DFT results

At the a fit to the RPA's screening (on r2SCAN's bands) level, Li₃AgCl₄ (space group Cm) shows a range-separation parameter of the model dielectric function of 1.21 Å⁻¹.

At the a fit to the RPA's screening (on r2SCAN's bands) level, Tl₂MgCl₄ (space group I4/mmm) shows a range-separation parameter of the model dielectric function of 1.21 Å⁻¹.

At the a fit to the RPA's screening (on r2SCAN's bands) level, La₂HfSe₅ (space group Pnma) shows a range-separation parameter of the model dielectric function of 1.29 Å⁻¹.

According to a fit to the RPA's screening (on r2SCAN's bands), BiSCl (space group Pnma) has a range-separation parameter of the model dielectric function of 1.20 Å⁻¹.